First-principles data

* BaCu2Si (space group C2/m): PBEsol volume 20.6 Å³/atom
* ordered HfSe1.25Te0.75 (space group Pm), neutral hydrogen interstitial defect (H_{i}), 24-atom cell, from the pure elements: r²SCAN+D3(BJ) formation energy 1.14 eV
* AgCuHgSnS4 (space group I-4), substitutional zinc on the copper site (Zn_{Cu}), 1 in 8: r²SCAN+rVV10 computed gap between filled and empty levels 0.000 eV
* La2Ru2GeSi (space group P4mm): SG4 volume 21.0 Å³/atom
* RuTlF6 (space group R-3m), (11-20) surface, 11.5 Å film: optPBE-vdW magnetic moment 0.38 μB/atom
* SnPtS3Se (space group C2/m), Al substituting for Pt, 1 in 8: r²SCAN lattice constant a 12.53 Å, lattice constant b 7.208 Å, lattice constant c 7.385 Å, mean distance from the doped site to its 6 nearest neighbours 2.497 Å, change in volume per atom -0.510 %
* GaNbO4 (space group P2/c), (001) surface, 7.4 Å film: r²SCAN electron affinity 3.95 eV
* CuAu-ordered CuInS2 (space group P-4m2), Al substituting for In, 1 in 8: HSE06 (remark: doubtful: it includes the strain energy of another functional's geometry) substitution energy -1.29 eV